With optB88-vdW//r2SCAN+rVV10, we obtain for the reaction O-H* + Mo(NtBu)2(NMe2)2 → O-Mo(NtBu)(NHtBu)(NMe2)2* (Mo(NtBu)2(NMe2)2 = bis(tert-butylimido)bis(dimethylamido)molybdenum) on non-crystalline SiO₂ with 4.1 surface OH groups per square nanometer (1.45 nm² supercell) (remark: not checked against measurements; one patch of a glass that a learned potential made; the reference surface relaxed to a lower form; the slab has a lower form) a reaction energy before product desorption, relative to the separated reactants of -2.03 eV. With LAK on r2SCAN geometries, we obtain for an H that isn't a hydroxyl's at interstitial H (charge 0; with a neutral H atom or a hole on O) in amorphous InGaZnO₄ quenched at 270 K/ps (remark: a learned potential made the glass; such forms are almost never the stable ones; some sites aren't minima in HSE06; most sites ionize in HSE06) a ⟨a_iso(¹H)⟩ over 8 sites of 760 MHz, a lowest ¹H Fermi contact hyperfine coupling among 8 sites of 515 MHz, a max. a_iso(¹H) over 8 sites of 1011 MHz and a SD (1σ) of ¹H a_iso over 8 sites of 181 MHz.